First-principles data

Formula; Case; Theory; Remark; Result
InGaZnO4 in the amorphous state; Ga atom (bonded to 4 O at 1.80 to 1.89 Å) (the higher in coupling of 2 such), quenched, defect-free, sample ID 7; DFT (r2SCAN); "such values missed their lab check; a learned potential made the glass; the sign means little, as η is near 1"; "⁷¹Ga quadrupole coupling C_Q (eQV_zz/h) 12.7 MHz; quadrupolar asymmetry 0.99"
amorphous In-Ga oxide (In:Ga = 2:1); "Ga atom (bonded to 5 O; 2.42 Å from the defect) at interstitial H (charge -1; as a hydroxyl; nearest metals Ga at 2.4 Å, In at 2.6 Å, In at 2.6 Å, Ga at 2.8 Å and In at 2.9 Å)"; DFT (r2SCAN); "such values missed their lab check; a learned potential made the glass; metals trap two of the electrons, and in HSE06 such forms are almost never as stable as charge +1"; "⁷¹Ga quadrupole coupling C_Q (eQV_zz/h) -5.7 MHz; quadrupolar asymmetry 0.80"
amorphous gallium-zinc oxide (2:1 Ga:Zn); "Ga atom (neighbours O at 1.87, 1.87, 1.98 and 2.12 Å; H at 1.73 Å; nearest metal Zn at 3.02 Å; 1.63 Å from the defect) at an O vacancy holding two H (charge +2; as one H on metal and a hydroxyl; the missing O was bonded to 3 Ga; nearest metals Ga at 1.6 Å, Ga at 2.0 Å, Ga at 2.3 Å, Zn at 3.1 Å and Ga at 3.2 Å)"; DFT (r2SCAN); "such values missed their lab check; a learned potential made the glass"; "⁷¹Ga quadrupole coupling C_Q (eQV_zz/h) 12.4 MHz; quadrupolar asymmetry 0.65"
amorphous In-Ga-Zn oxide (In:Ga:Zn = 1:3:2); "Ga atom (bonded to 4 O; to 5 O without the defect; 2.50 Å from the defect) at interstitial H (charge -1; as H on metal; nearest metals Zn at 1.7 Å, Zn at 2.1 Å, Ga at 2.5 Å, In at 3.2 Å and Zn at 3.4 Å)"; DFT (r2SCAN); "such values missed their lab check; a learned potential made the glass; usually not the lowest form at this charge"; "⁷¹Ga quadrupole coupling C_Q (eQV_zz/h) 33.4 MHz; quadrupolar asymmetry 0.32"
amorphous indium gallium zinc oxide with an atomic ratio of In:Ga:Zn = 2:2:1; "Ga atom (bonded to 4 O; 3.48 Å from the defect) at interstitial H (charge -1; as H on metal; nearest metals Ga at 1.6 Å, In at 2.7 Å, Zn at 2.8 Å, In at 3.1 Å and Ga at 3.5 Å)"; LAK on r2SCAN geometries; "such values missed their lab check; a learned potential made the glass; usually not the lowest form at this charge; includes a lasting rearrangement of the glass"; ⁷¹Ga quadrupole coupling C_Q (eQV_zz/h) 21.3 MHz
amorphous indium gallium zinc oxide with an atomic ratio of In:Ga:Zn = 1:2:1; "Ga atom (bonded to 4 O; 2.82 Å from the defect) at interstitial H (charge -1; as H on metal; nearest metals Zn at 1.7 Å, Ga at 1.9 Å, Ga at 2.5 Å, Ga at 2.8 Å and Zn at 3.1 Å)"; DFT (r2SCAN); "such values missed their lab check; a learned potential made the glass; usually not the lowest form at this charge; includes a lasting rearrangement of the glass; the sign means little, as η is near 1"; "⁷¹Ga quadrupole coupling C_Q (eQV_zz/h) 13.3 MHz; quadrupolar asymmetry 0.91"
amorphous indium gallium zinc oxide with an atomic ratio of In:Ga:Zn = 2:1:2; Ga atom (bonded to 5 O at 1.84 to 2.28 Å), quenched, defect-free, sample ID 4; r2SCAN with semicore states; "such values missed their lab check; a learned potential made the glass"; ⁷¹Ga quadrupole coupling C_Q (eQV_zz/h) -23.7 MHz
amorphous In-Ga-Zn oxide (In:Ga:Zn = 2:3:1); "Ga atom (bonded to 4 O; 2.76 Å from the defect) at interstitial H (charge -1; as H on metal; nearest metals Ga at 1.8 Å, In at 2.0 Å, Ga at 2.8 Å, Ga at 3.0 Å and Ga at 3.2 Å)"; LAK on r2SCAN geometries; "such values missed their lab check; a learned potential made the glass; usually not the lowest form at this charge"; ⁷¹Ga quadrupole coupling C_Q (eQV_zz/h) 18.8 MHz
amorphous indium gallium zinc oxide with an atomic ratio of In:Ga:Zn = 3:2:1; "Ga atom (bonded to 4 O; 3.83 Å from the defect) at an O vacancy holding two H (charge 0; as two H on metals; the missing O was bonded to 2 In and 1 Zn; nearest metals In at 2.0 Å, Zn at 2.3 Å, In at 2.4 Å, Ga at 2.8 Å and Ga at 3.4 Å)"; HSE06 on r2SCAN geometries; "such values missed their lab check; a learned potential made the glass"; ⁷¹Ga quadrupole coupling C_Q (eQV_zz/h) 29.5 MHz
amorphous indium gallium zinc oxide with an atomic ratio of In:Ga:Zn = 3:1:2; "Ga atom (bonded to 4 O; to 5 O without the defect; 3.07 Å from the defect) at an O vacancy holding two H (charge 0; as two H on metals; the missing O was bonded to 2 In and 1 Ga; nearest metals In at 1.8 Å, Ga at 2.1 Å, In at 2.4 Å, Ga at 3.1 Å and Zn at 3.4 Å)"; LAK on r2SCAN geometries; "such values missed their lab check; a learned potential made the glass; includes a lasting rearrangement of the glass"; ⁷¹Ga quadrupole coupling C_Q (eQV_zz/h) 18.6 MHz
amorphous gallium-zinc oxide (1:1 Ga:Zn); "Ga atom (bonded to 5 O; to 4 O without the defect; 3.78 Å from the defect) at an O vacancy (charge 0; the missing O was bonded to 1 Ga and 3 Zn; nearest metals Zn at 1.5 Å, Ga at 1.7 Å, Zn at 1.8 Å, Zn at 2.5 Å and Ga at 3.3 Å)"; HSE06 on r2SCAN geometries; "such values missed their lab check; a learned potential made the glass"; ⁷¹Ga quadrupole coupling C_Q (eQV_zz/h) -27.4 MHz
amorphous gallium-zinc oxide (5:1 Ga:Zn); "Ga atom (bonded to 4 O; 3.69 Å from the defect) at an O vacancy (charge +2; the missing O was bonded to 3 Ga; nearest metals Ga at 2.3 Å, Ga at 2.3 Å, Ga at 2.6 Å, Ga at 2.8 Å and Ga at 3.5 Å)"; DFT (r2SCAN); "such values missed their lab check; a learned potential made the glass"; "⁷¹Ga quadrupole coupling C_Q (eQV_zz/h) 7.7 MHz; quadrupolar asymmetry 0.70"
amorphous indium-gallium oxide (1:1 In:Ga); Ga atom (bonded to 5 O at 1.85 to 2.00 Å), quenched, defect-free, sample ID 4; DFT (r2SCAN); "such values missed their lab check; a learned potential made the glass"; "⁷¹Ga quadrupole coupling C_Q (eQV_zz/h) -13.7 MHz; quadrupolar asymmetry 0.65"
Ga2O3 in the amorphous state; "Ga atom (neighbours O at 1.77, 1.86 and 1.92 Å; H at 1.56 Å; nearest metal Ga at 2.94 Å; 1.56 Å from the defect) at an O vacancy holding two H (charge 0; as two H on metals; the missing O was bonded to 4 Ga; nearest metals Ga at 1.8 Å, Ga at 2.1 Å, Ga at 2.2 Å, Ga at 2.3 Å and Ga at 3.2 Å)"; LAK on r2SCAN geometries; "such values missed their lab check; a learned potential made the glass"; "⁷¹Ga quadrupole coupling C_Q (eQV_zz/h) -24.9 MHz; quadrupolar asymmetry 0.40"
amorphous indium gallium zinc oxide with an atomic ratio of In:Ga:Zn = 1:1:4; "Ga atom (neighbours O at 1.82, 1.83 and 1.85 Å; H at 1.68 Å; nearest metal Zn at 2.91 Å; 1.68 Å from the defect) at an O vacancy holding one H (charge +1; as H on metal; the missing O was bonded to 1 Ga and 2 Zn; nearest metals Ga at 1.7 Å, Zn at 1.9 Å, Zn at 2.9 Å, Ga at 3.4 Å and Zn at 3.4 Å)"; LAK on r2SCAN geometries; "such values missed their lab check; a learned potential made the glass; the sign means little, as η is near 1"; "⁷¹Ga quadrupole coupling C_Q (eQV_zz/h) 9.8 MHz; quadrupolar asymmetry 0.93"
amorphous gallium-zinc oxide (1:2 Ga:Zn); "Ga atom (bonded to 4 O; 2.81 Å from the defect) at interstitial H (charge -1; as H on metal; nearest metals Zn at 1.7 Å, Zn at 1.7 Å, Zn at 2.8 Å, Ga at 2.8 Å and Zn at 3.1 Å)"; DFT (r2SCAN); "such values missed their lab check; a learned potential made the glass; usually not the lowest form at this charge"; "⁷¹Ga quadrupole coupling C_Q (eQV_zz/h) 29.8 MHz; quadrupolar asymmetry 0.81"
amorphous indium-gallium oxide (1:2 In:Ga); "Ga atom (bonded to 4 O and 1 H; to 5 O without the defect; 1.85 Å from the defect) at an O vacancy holding two H (charge +2; as one H on metal and a hydroxyl; the missing O was bonded to 4 Ga; nearest metals Ga at 1.8 Å, Ga at 2.0 Å, Ga at 2.2 Å, Ga at 2.2 Å and Ga at 3.3 Å)"; DFT (r2SCAN); "such values missed their lab check; a learned potential made the glass"; "⁷¹Ga quadrupole coupling C_Q (eQV_zz/h) -16.6 MHz; quadrupolar asymmetry 0.73"
amorphous In-Ga-Zn oxide (In:Ga:Zn = 1:3:6); Ga atom (bonded to 4 O at 1.80 to 1.90 Å), defect-free, quenched sample 4; DFT (r2SCAN); "such values missed their lab check; a learned potential made the glass"; "⁷¹Ga quadrupole coupling C_Q (eQV_zz/h) -14.0 MHz; quadrupolar asymmetry 0.61"